Task: estimate the r2SCAN+U result for double perovskite La2MnO6Ti.
Answer: density 6.19 g/cm³ and energy above competing phases -24 meV/atom

Q: What does r2SCAN give for BeSiS3 [P42/mnm]?
A: The density is 2.34 g/cm³ and the cohesive energy is 4.38 eV/atom.

Task: estimate the PBEsol result for Bi3F16Rb4Sb [#1].
Answer: density 5.86 g/cm³

Task: estimate the HSE06 result for AlCuMg14O16 [#47].
Answer: density 3.84 g/cm³ and energy above competing phases 50 meV/atom

Task: estimate the r2SCAN+rVV10 result for Au4Rb3 [#63].
Answer: density 8.16 g/cm³, energy above competing phases 20 meV/atom, cohesive energy 2.77 eV/atom and states at Fermi level 0.22 per eV per atom

Task: estimate the r2SCAN result for GaY [#63].
Answer: density 5.51 g/cm³, energy above competing phases -34 meV/atom, cohesive energy 4.24 eV/atom and states at Fermi level 0.53 per eV per atom

Q: What does r2SCAN give for PdBr2 [P21/c]?
A: The density is 5.27 g/cm³, the energy above competing phases is -71 meV/atom and the cohesive energy is 2.68 eV/atom.
In the lab, PdBr2 (P21/c) shows a density of 5.173 g/cm³ (monoclinic, 289 K) and a cohesive energy of 2.47 eV per atom (heats of formation).

Task: estimate the r2SCAN+rVV10 result for ZnGa2SnAs4 [I-4].
Answer: density 5.46 g/cm³, energy above competing phases 3 meV/atom and cohesive energy 3.27 eV/atom